DFT results

| Formula | Functional | Energy relative to the starting structure [eV] |
|---|---|---|
| Si: the Si(001) surface with 1 C, 2 F and 1 H added, and 1 Si removed, structure 02d712 | PBEsol | -6.71 |